Computed values

Within r2SCAN on r2SCAN+rVV10 geometries, Se-site-doped 2H-MoSe2 (P63/mmc) with an atomic ratio O/(Se + O) of 2.08% (6.7×10²⁰ cm⁻³) (bulk layered crystal, periodic array of neutral dopants, at the undoped r2SCAN+rVV10 lattice, no spin-orbit coupling) (remark: not checked against measurements) is found to have a shift of the valence band maximum on doping, referenced to the host atomic cores of 0.037 eV, an unfolded spectral weight of the valence band maximum of 96 %, an O share of the VB edge of 1.3 %, a change in CBM energy due to doping, with the host atom cores as reference of 0.026 eV, a Bloch character retained by the conduction band edge of 86 % and an O-projected weight of the conduction-band edge of 0.2 %.